Calculated properties

| compound | symmetry | functional | net magnetization [μB/atom] |
|---|---|---|---|
| monoclinic NiC2N2SeS | Cm | BEEF-vdW | 0.3 |
| orthorhombic Y2Mn2IrRuGe4 | C222 | HSE12 | 0.7 |